Calculated properties

[PBEsol] Ca2Pd3Au in R-3m: bulk modulus B_0 = 108 GPa
[PET-OMAD-S (machine-learned potential)] Mo4Ru3Al in P4/mmm: bulk modulus B_0 = 243 GPa
[PET-OMAD-S (machine-learned potential)] BeCdSSe in Pmm2: bulk modulus B_0 = 68 GPa
[PBEsol] trigonal CdZn5S4Se2 in P3m1: bulk modulus B_0 = 69 GPa
[PET-OMat-S (machine-learned potential)] orthorhombic Au2GeSSe2 in Cmc21 (remark: doubtful: it relaxed to a cell whose proportions differ from the given one's by over 8%): bulk modulus B_0 = 7 GPa
[PBEsol] trigonal Al3BN2P2 in P3m1: bulk modulus B_0 = 139 GPa
[PBEsol] orthorhombic SrCaRu4P4 in Cmmm: bulk modulus B_0 = 93 GPa
[LDA] MgTiIrIn in F-43m: bulk modulus B_0 = 158 GPa
[MACE-MPA-0 (machine-learned potential)] tetragonal AuInSn2 in P4mm: bulk modulus B_0 = 53 GPa
[PBEsol] rhombohedral Rb2AuBr in R3m: bulk modulus B_0 = 12 GPa
[MACE-MPA-0 (machine-learned potential)] monoclinic NaRuO3 in P21/m: bulk modulus B_0 = 63 GPa
[PET-OMat-S (machine-learned potential)] CuAgHgGeS3Te in P1: bulk modulus B_0 = 49 GPa